Cd2Si (No. 225) by GGA-PBEsol → formation energy 0.2 eV per atom
CoBa4 (No. 221) by WC → density of electronic states g(E) within roughly 0.2 eV on either side of the Fermi level 1.563 states/eV per atom
C7H9NO2Se (No. 1), -1.2% uniaxial strain along [001] by HSE06+D3 → longest center-to-vertex distance in the N coordination polyhedron 1.026 Å, average lateral strain 0.291 %
Ta3Pb (I-42m), -4.5% biaxial strain in the (110) plane by HSE06 → density of electronic states g(E) within roughly 0.4 eV on either side of the Fermi level 0.516 states/eV per atom, E_strained − E_unstrained 56.53 meV/atom, mean in-plane normal stress in the tension-positive convention -7.282 GPa
C7H6P2 (No. 4) by rVV10 (remark: doubtful) → directionally averaged hole effective mass (harmonic mean) 3.238 mₑ
CsCl-type AlPt by WC → mean atomic volume 14 Å³ per atom
IrHfSi (No. 189) by MACE-MPA-0 (machine-learned potential) → mean atomic volume 16 Å³ per atom
Pd6FeMg (No. 123) by HSE06 → theoretical Eg 0.0 eV
InSnCu2 (P-3m1), P-3m1 order with 25% unlike pairs by HSE06 (remark: doubtful: it includes the strain energy of another functional's geometry) → formation energy 0.0 eV per atom
FeRh2Nb (No. 123) by GGA-PBEsol → lowest zone-centre optic mode frequency (negative when imaginary) 133.6 cm⁻¹
Ni2PdRhGe2 (No. 99), +1.5% uniaxial strain along [100] by GGA-PBEsol → density of electronic states g(E) within roughly 0.2 eV on either side of the Fermi level 0.398 states/eV per atom, E_strained − E_unstrained 0.833 meV/atom, uniaxial normal stress (compression negative) 1.417 GPa
HfAg2Br5I (No. 107) by r2SCAN+rVV10 → mean atomic volume 35 Å³ per atom
InB2P2Sb (No. 156), on the lattice of GaB2P2Sb by WC → density of electronic states g(E) within roughly 0.2 eV on either side of the Fermi level 0.153 states/eV per atom
Ga4TeSeS2, sheet, +1.5% uniaxial strain along a shortest lattice vector, other dimensions held by HSE06+D3(BJ) (remark: doubtful) → ionisation energy 6.2 eV
Al3AgNiPtZr3 (No. 190) by LDA (remark: doubtful: it includes the strain energy of another functional's geometry) → formation energy -0.7 eV per atom
AlIn4PAs4 (No. 44) by SevenNet-0 (machine-learned potential) → Debye characteristic temperature from elastic data 231.1 K
Al6TeSe2S3 (No. 156) by MACE-MPA-0+D3(BJ) (machine-learned potential) → second-order elastic constant C44 11.02 GPa, Poisson's ratio (Voigt–Reuss–Hill average) 0.282
Y3FeAl5 (P-62m) by SevenNet-l3i5 (machine-learned potential) (remark: not the ground state) → polycrystalline shear modulus in the Voigt-Reuss-Hill approximation 32.84 GPa, isotropic Young's modulus in the Voigt–Reuss–Hill (VRH) scheme 85.14 GPa, second-order elastic constant C11 100.5 GPa, second-order elastic constant C12 50.33 GPa, second-order elastic constant C13 53.48 GPa, second-order elastic constant C33 112.2 GPa
Mo3NbSc2 (No. 166) by r²SCAN → bulk modulus K 154 GPa
In3Ag2Ni (No. 156) by GGA-PBEsol → density of electronic states g(E) within roughly 0.2 eV on either side of the Fermi level 0.403 states/eV per atom
InRu4Nb3 (No. 166), -1.5% biaxial strain in the (0001) plane by rMS-RPBEl → density of electronic states g(E) within roughly 0.2 eV on either side of the Fermi level 1.016 states/eV per atom
NbLa4As2Te (No. 10) by HSE06 (remark: doubtful: the run may have ended in a false, metastable or unconverged electronic or spin state) → formation energy -0.9 eV per atom
C14H8Se2 (No. 14) by DD-r2SCANH → theoretical Eg (direct) 4.355 eV
Ge3Si2C (No. 156) by MS1 (remark: doubtful: it includes the strain energy of another functional's geometry) → formation energy 0.4 eV per atom
Co2Pt2PdNi (P4mm), -0.75% biaxial strain in the (001) plane by MACE-MPA-0 (machine-learned potential) → mean atomic volume 13 Å³ per atom
Hg3PbS2Se2 (No. 25), Aem2 order by r²SCAN → energy relative to the ordered Fmm2 structure -2.645 meV/atom
FeMo3 (No. 223) by GGA-PBEsol → magnetic moment per atom 0.5 μ_B/atom
PbY6Ge3Si4 (No. 1), -1.5% biaxial strain in the (001) plane by mBEEF → density of electronic states g(E) within roughly 0.4 eV on either side of the Fermi level 0.397 states/eV per atom
GaNiLa2O6 (No. 12), spins ferromagnetic by GAM → largest local magnetic moment (spin contribution) 0.762 Bohr magnetons
Mn3CrV4 (No. 123) by r²SCAN → length of lattice vector a 2.864 Å, c-axis length 11.48 Å, crystal density 7.415 g/cm³, average nearest-neighbour interatomic distance 2.479 Å
NiFe3Si4 (No. 146), at 5 GPa by PBEsol+DMFT → theoretical Eg 0.0 eV
NiPd2Fe8Mn (No. 25) by GGA-PBEsol (remark: doubtful) → length of lattice vector a 3.560 Å, lattice constant b 3.625 Å, c-axis length 10.79 Å, crystal density 9.220 g/cm³, average nearest-neighbour interatomic distance 2.486 Å, shortest Pd–X distance (X in the first shell) 2.541 Å